Computed values

compound & space group & case & method & atomic volume [Å3/atom] \\
\hline
PdNi3 & No. 65 & -1% uniaxial strain along [001] & MEAM (force field) & 12.1 \\